Computed values

[r2SCAN] In₈P₃AsSb₄ [Pm], neutral Vac(In) defect (site 7 of 8), 32-atom supercell: average displacement of first-nearest-neighbor atoms away from the defect site = -0.130 Å, maximum atomic displacement in the host lattice = 0.463 Å
[r2SCAN] Ta₄CrFe₃ [P4/mmm], neutral Vac(Fe) defect (site 1 of 2), 32-atom supercell: average displacement of first-nearest-neighbor atoms away from the defect site = -0.035 Å, maximum atomic displacement in the host lattice = 0.038 Å
[r2SCAN] PtNiSb₄ [P2/m], neutral Vac(Ni) defect, 24-atom supercell: average displacement of first-nearest-neighbor atoms away from the defect site = -0.047 Å, maximum atomic displacement in the host lattice = 0.125 Å
[r2SCAN] VTaO₄ [C2/m], neutral Va(Ta) defect, 36-atom supercell: average displacement of first-nearest-neighbor atoms away from the defect site = 0.205 Å, maximum atomic displacement in the host lattice = 0.354 Å
[HSE06] MgHfTi₂O₇ [C2], neutral Vac(Ti) defect, 33-atom supercell: average displacement of first-nearest-neighbor atoms away from the defect site = 0.192 Å, maximum atomic displacement in the host lattice = 0.538 Å
[r2SCAN] Au7Ag5 [C2/m], neutral Ag vacancy (next to 2 Ag and 10 Au), 36-atom cell: average displacement of first-nearest-neighbor atoms away from the defect site = -0.049 Å, maximum atomic displacement in the host lattice = 0.087 Å
[r2SCAN] TiV2NiSi2 [R-3m], neutral Ni vacancy, 24-atom cell: average displacement of first-nearest-neighbor atoms away from the defect site = -0.196 Å, maximum atomic displacement in the host lattice = 0.313 Å
[PBEsol] SnGe₂Si₁₃ [Cm], neutral Vac(Si) defect (site 6 of 9), 32-atom supercell (remark: doubtful: the cell, or its vacuum, may be too small for this result): average displacement of first-nearest-neighbor atoms away from the defect site = 0.208 Å, maximum atomic displacement in the host lattice = 0.894 Å
[r2SCAN] NbMo₅ [C2/m], neutral Vac(Mo) defect (site 3 of 3), 36-atom supercell: average displacement of first-nearest-neighbor atoms away from the defect site = -0.010 Å, maximum atomic displacement in the host lattice = 0.090 Å
[r2SCAN] Ga₄NP₃ [P3m1], neutral P(Ga) defect (site 2 of 4), 32-atom supercell (remark: doubtful: a label or description may not fit the structure that was computed): average displacement of first-nearest-neighbor atoms away from the defect site = -0.338 Å
[r2SCAN] SrRh₆Ge₃Si [P6̄m2], neutral Ge(Rh) defect (12-fold site), 33-atom supercell: average displacement of first-nearest-neighbor atoms away from the defect site = 0.025 Å, maximum atomic displacement in the host lattice = 0.158 Å
[r2SCAN] Hf₂BTe [R3̄m], neutral Vac(B) defect, 28-atom supercell: average displacement of first-nearest-neighbor atoms away from the defect site = 0.097 Å, maximum atomic displacement in the host lattice = 0.111 Å
[r2SCAN] BaCuBiTe₃ [P1̄], neutral Vac(Bi) defect, 36-atom supercell: average displacement of first-nearest-neighbor atoms away from the defect site = 0.070 Å, maximum atomic displacement in the host lattice = 0.440 Å
[r2SCAN] Mn₃Ir [Pm3̄m], neutral Vac(Mn) defect, 32-atom supercell: average displacement of first-nearest-neighbor atoms away from the defect site = -0.035 Å
[r2SCAN] In₂PAs [Pm], neutral Vac(As) defect (site 1 of 3), 24-atom supercell: average displacement of first-nearest-neighbor atoms away from the defect site = -0.182 Å, maximum atomic displacement in the host lattice = 0.549 Å
[r2SCAN] TaNbMo₆ [P4/mmm], neutral Nb(Ta) defect, 32-atom supercell: average displacement of first-nearest-neighbor atoms away from the defect site = -0.003 Å, maximum atomic displacement in the host lattice = 0.005 Å